DFT results

Task: estimate the r2SCAN+rVV10 result for Tl2MnSnTe4 in I-42m (at 300 K).
Answer: phonon thermal conductivity along the a axis 0.28 W m⁻¹ K⁻¹, phonon thermal conductivity along b 0.28 W m⁻¹ K⁻¹ and c-axis lattice thermal conductivity 0.66 W m⁻¹ K⁻¹

Task: estimate the r2SCAN+U result for alpha-NiMoO4 in C2/m (at 600 K).
Answer: phonon thermal conductivity along the a axis 2.7 W m⁻¹ K⁻¹, phonon thermal conductivity along b 2.4 W m⁻¹ K⁻¹ and c-axis lattice thermal conductivity 3.0 W m⁻¹ K⁻¹

Q: What does DFT-r2SCAN give for tetragonal Dy1 P1 S4 in I4$_{1}$/acd (temp. 600 K)?
A: The phonon thermal conductivity along the a axis is 0.84 W m⁻¹ K⁻¹, the phonon thermal conductivity along b is 0.84 W m⁻¹ K⁻¹ and the c-axis lattice thermal conductivity is 0.92 W m⁻¹ K⁻¹.

Q: What does DFT-r2SCAN give for MgGa2GeO6 in C2/c (at 300 K)?
A: The phonon thermal conductivity along the a axis is 3.7 W m⁻¹ K⁻¹, the phonon thermal conductivity along b is 2.9 W m⁻¹ K⁻¹ and the c-axis lattice thermal conductivity is 3.4 W m⁻¹ K⁻¹.

Q: What does r2SCAN+rVV10 give for rhombohedral Ge2 Mn1 Te4 in R-3m (temp. 300 K) (remark: metallic, and in good metals electrons carry most of the heat; the lattice part leaves out scattering by electrons, so may be too high)?
A: The phonon thermal conductivity is 3.2 W m⁻¹ K⁻¹, the lattice thermal conductivity κ$_{pure}$ of isotopically pure material is 3.3 W m⁻¹ K⁻¹, the lattice thermal conductivity at a grain size of 100 nm is 2.5 W m⁻¹ K⁻¹, the phonon thermal diffusivity is 2.1 mm²/s, the constant-volume heat capacity is 1.48 MJ/(m³ K) and the heat-capacity-weighted anharmonic linewidth-to-frequency ratio in percent is 1.3.

Q: What does DFT-r2SCAN give for cubic BAs (temp. 600 K)?
A: The phonon thermal conductivity is 420 W m⁻¹ K⁻¹, the lattice thermal conductivity κ$_{pure}$ of isotopically pure material is 440 W m⁻¹ K⁻¹, the lattice thermal conductivity at a grain size of 100 nm is 93 W m⁻¹ K⁻¹, the phonon thermal diffusivity is 150 mm²/s, the constant-volume heat capacity is 2.71 MJ/(m³ K) and the heat-capacity-weighted anharmonic linewidth-to-frequency ratio in percent is 0.12.

Q: What does DFT-r2SCAN give for rhombohedral B3 Ba3 Ga1 O9 in R-3 (temp. 600 K)?
A: The phonon thermal conductivity is 1.7 W m⁻¹ K⁻¹, the lattice thermal conductivity κ$_{pure}$ of isotopically pure material is 1.7 W m⁻¹ K⁻¹, the lattice thermal conductivity at a grain size of 100 nm is 1.4 W m⁻¹ K⁻¹, the phonon thermal diffusivity is 0.61 mm²/s, the constant-volume heat capacity is 2.74 MJ/(m³ K) and the heat-capacity-weighted anharmonic linewidth-to-frequency ratio in percent is 4.7.

Q: What does DFT-r2SCAN give for trigonal Ga3 In1 N4 in P3m1 (temp. 600 K)?
A: The phonon thermal conductivity is 37 W m⁻¹ K⁻¹, the lattice thermal conductivity κ$_{pure}$ of isotopically pure material is 39 W m⁻¹ K⁻¹, the lattice thermal conductivity at a grain size of 100 nm is 19 W m⁻¹ K⁻¹, the phonon thermal diffusivity is 12 mm²/s, the constant-volume heat capacity is 3.05 MJ/(m³ K) and the heat-capacity-weighted anharmonic linewidth-to-frequency ratio in percent is 0.73.

Task: estimate the DFT-r2SCAN result for monoclinic Gd1 K1 O3 Pd1 in C2/m (temp. 300 K).
Answer: phonon thermal conductivity 3.5 W m⁻¹ K⁻¹, lattice thermal conductivity κ$_{pure}$ of isotopically pure material 3.6 W m⁻¹ K⁻¹, lattice thermal conductivity at a grain size of 100 nm 2.5 W m⁻¹ K⁻¹, phonon thermal diffusivity 1.5 mm²/s, constant-volume heat capacity 2.33 MJ/(m³ K) and heat-capacity-weighted anharmonic linewidth-to-frequency ratio in percent 4.7

Task: estimate the DFT-r2SCAN result for orthorhombic Nd2 O5 Ti1 in Pnma (temp. 300 K).
Answer: phonon thermal conductivity along the a axis 4.5 W m⁻¹ K⁻¹, phonon thermal conductivity along b 8.4 W m⁻¹ K⁻¹ and c-axis lattice thermal conductivity 4.0 W m⁻¹ K⁻¹

Task: estimate the DFT-r2SCAN result for ZnTi(BO3)2 in P21/c (at 600 K).
Answer: phonon thermal conductivity along the a axis 2.2 W m⁻¹ K⁻¹, phonon thermal conductivity along b 1.8 W m⁻¹ K⁻¹ and c-axis lattice thermal conductivity 2.4 W m⁻¹ K⁻¹

Task: estimate the DFT-r2SCAN result for CaP2N4 in Cc (at 300 K).
Answer: phonon thermal conductivity 7.1 W m⁻¹ K⁻¹, lattice thermal conductivity κ$_{pure}$ of isotopically pure material 7.1 W m⁻¹ K⁻¹, lattice thermal conductivity at a grain size of 100 nm 5.0 W m⁻¹ K⁻¹, phonon thermal diffusivity 3.4 mm²/s, constant-volume heat capacity 2.10 MJ/(m³ K) and heat-capacity-weighted anharmonic linewidth-to-frequency ratio in percent 1.2

In experiments on MgSiO3 (enstatite, Pbca), the thermal conductivity is 4.34 W/(m K) (293 K) and the thermal conductivity is 4.47 W/(m K) (293 K).
Task: estimate the DFT-r2SCAN result for MgSiO3 in Pbcn (at 300 K).
Answer: phonon thermal conductivity along the a axis 3.1 W m⁻¹ K⁻¹, phonon thermal conductivity along b 3.7 W m⁻¹ K⁻¹ and c-axis lattice thermal conductivity 8.4 W m⁻¹ K⁻¹

Q: What does r2SCAN+rVV10 give for orthorhombic In2 S1 Te2 in Imm2 (temp. 600 K)?
A: The phonon thermal conductivity along the a axis is 1.8 W m⁻¹ K⁻¹, the phonon thermal conductivity along b is 1.2 W m⁻¹ K⁻¹ and the c-axis lattice thermal conductivity is 0.76 W m⁻¹ K⁻¹.

Q: What does DFT-r2SCAN give for orthorhombic Ba2 O7 Ta2 in Cmcm (temp. 300 K)?
A: The phonon thermal conductivity is 3.5 W m⁻¹ K⁻¹, the lattice thermal conductivity κ$_{pure}$ of isotopically pure material is 3.5 W m⁻¹ K⁻¹, the lattice thermal conductivity at a grain size of 100 nm is 2.8 W m⁻¹ K⁻¹, the phonon thermal diffusivity is 1.5 mm²/s, the constant-volume heat capacity is 2.24 MJ/(m³ K) and the heat-capacity-weighted anharmonic linewidth-to-frequency ratio in percent is 2.9.

Q: What does DFT-r2SCAN give for Sr3TeO6 in P21/c (at 600 K)?
A: The phonon thermal conductivity is 1.3 W m⁻¹ K⁻¹, the lattice thermal conductivity κ$_{pure}$ of isotopically pure material is 1.3 W m⁻¹ K⁻¹, the lattice thermal conductivity at a grain size of 100 nm is 1.2 W m⁻¹ K⁻¹, the phonon thermal diffusivity is 0.48 mm²/s, the constant-volume heat capacity is 2.61 MJ/(m³ K) and the heat-capacity-weighted anharmonic linewidth-to-frequency ratio in percent is 7.4.